First-principles data

DD-PBE0 on HSE06 geometries predicts that the B-Fe pair (B(Si)–Fe(i)) in diamond cubic silicon (charge +1, spin 2, about Cs symmetry, nucleus: Si with 1 B at 2.17 Å, 3 Si at 2.37 to 2.47 Å and 1 Fe at 2.54 Å, 2.54 Å from the atom with the most spin, mean of 2 alike) has an atomic spin population (Voronoi partitioning) of 0.043 electrons.